Sc2NiPt2Cu in No. 72 | DFT (r2SCAN) | ε_2 at 3 eV excluding the intraband (Drude) term: 15 | ε_2 at 5 eV excluding the intraband (Drude) term: 8.5
Y2RhPd in Fm-3m | DFT (r2SCAN) | ε_2 at 0.5 eV excluding the intraband (Drude) term: 24 | ε_2 at 0.75 eV excluding the intraband (Drude) term: 33 | ε_2 at 1 eV excluding the intraband (Drude) term: 27 | ε_2 at 1.25 eV excluding the intraband (Drude) term: 17 | ε_2 at 1.5 eV excluding the intraband (Drude) term: 13 | ε_2 at 2 eV excluding the intraband (Drude) term: 9.5